Computed values

| crystal | space group | system | functional | remark | result |
|---|---|---|---|---|---|
| ordered Ag3In0.5Al0.5(11-20) | R-3 | 11.5 Å film | optB86b-vdW | doubtful: it includes the strain energy of another functional's geometry | surface energy γ 1.0 J m⁻² |
| In2Ga2SSe3 | Pm | - | PET-OMat-S+D3(BJ) (machine-learned potential) | - | E_form -0.5 eV per atom |
| γ-manganese dioxide(0 0 1) | C2/m | 6.0 Å film | r2SCAN+rVV10 | not the ground state | surface energy γ 1.2 J m⁻² |
| Fe3CoPtNi(1 1 0) | P4mm | 7.5 Å film | GGA-PBEsol | - | ⟨dNN⟩ 2.414 angstrom; film thickness t from the outermost nuclear positions 5.802 angstrom; minimum interatomic distance 2.305 angstrom |